Simulation summary

crystal & system & functional & remark & result \\
\hline
a-InGaZnO4 obtained at a quenching rate of 3 K ps⁻¹ & O atom (neighbours Zn at 1.88 Å (which has 4 O), Zn at 1.93 Å (4 O), Zn at 2.11 Å (4 O), In at 2.13 Å (3 O); 2.5 Å from the defect) at an O vacancy (charge 0; the missing O was bonded to 2 In and 2 Zn; nearest metals In at 1.9 Å, In at 1.9 Å, Zn at 2.2 Å, Zn at 2.3 Å and Ga at 3.4 Å), spectral broadening 1 eV, measured ZnO peak used as the energy calibration standard & r2SCAN with half a core hole & not checked against measurements; a learned potential made the glass & peak cross-section of the O K-edge absorption (1st of 4 peaks) 1.03 Mb; peak cross-section of the O K-edge absorption (2nd of 4 peaks) 0.98 Mb; peak cross-section of the O K-edge absorption (3rd of 4 peaks) 0.60 Mb; peak cross-section of the O K-edge absorption (4th of 4 peaks) 0.54 Mb \\
Ga2O3 in the amorphous phase & O atom (neighbours Ga at 1.84 Å (which has 4 O), Ga at 1.85 Å (4 O), Ga at 2.11 Å (6 O); 3.77 Å from the defect) at an O vacancy (charge +2; the missing O was bonded to 3 Ga; nearest metals Ga at 1.6 Å, Ga at 2.5 Å, Ga at 2.7 Å, Ga at 3.2 Å and Ga at 3.3 Å), spectral broadening 1 eV, measured ZnO peak used as the energy calibration standard & r2SCAN with half a core hole & not checked against measurements; a learned potential made the glass & peak cross-section of the O K-edge absorption (1st of 2 peaks) 1.15 Mb; peak cross-section of the O K-edge absorption (2nd of 2 peaks) 1.08 Mb \\
amorphous InGaZnO_x (In/Ga/Zn molar ratio 2/1/3) & O atom (neighbours Zn at 2.00 Å (which has 4 O), In at 2.05 Å (5 O), In at 2.13 Å (6 O), Zn at 2.18 Å (5 O)), defect-free quenched configuration #6, spectral broadening 1 eV, measured ZnO peak used as the energy calibration standard & r2SCAN with half a core hole & not checked against measurements; a learned potential made the glass & peak cross-section of the O K-edge absorption (1st of 2 peaks) 1.00 Mb; peak cross-section of the O K-edge absorption (2nd of 2 peaks) 1.36 Mb \\
amorphous In-Ga-Zn oxide (In:Ga:Zn = 1:1:2) & O atom (neighbours In at 2.04 Å (which has 5 O), In at 2.12 Å (6 O), In at 2.23 Å (6 O), Zn at 2.25 Å (5 O); 3.05 Å from the defect) at an O vacancy (charge +2; the missing O was bonded to 2 In, 1 Ga and 1 Zn; nearest metals In at 2.3 Å, Zn at 2.5 Å, Ga at 2.8 Å, In at 2.8 Å and Ga at 3.0 Å), 1 eV broadening, energy scale calibrated to ZnO's measured peak & r2SCAN with half a core hole & not checked against measurements; a learned potential made the glass & peak cross-section of the O K-edge absorption (1st of 3 peaks) 0.91 Mb; peak cross-section of the O K-edge absorption (2nd of 3 peaks) 0.90 Mb; peak cross-section of the O K-edge absorption (3rd of 3 peaks) 0.76 Mb \\